Computed values

When a Zn_Ga center (4-fold site) in Sr2Au4AgGa3 (C222) (on 1 of 9 sublattice sites) is calculated with PBEsol, the density of states N(E) averaged over approximately E_F ± 0.4 eV is 0.410 states/eV per atom.
We ran HSE06 on Ni4ZnO5 (C2/m) (remark: not the ground state) and found that its largest on-site spin moment is 1.745 Bohr magnetons.
We ran r²SCAN+D4 on a neutral V_Br center in BaClBr (Pnma) (24-site supercell, all Δμ = 0 relative to the elemental phases) and found that its E_form is 4.49 eV.
When CePd2Al3In5 (Cm) is calculated with HSE06 (remark: doubtful: it includes the strain energy of another functional's geometry), the ΔE_f is -0.56 eV atom⁻¹.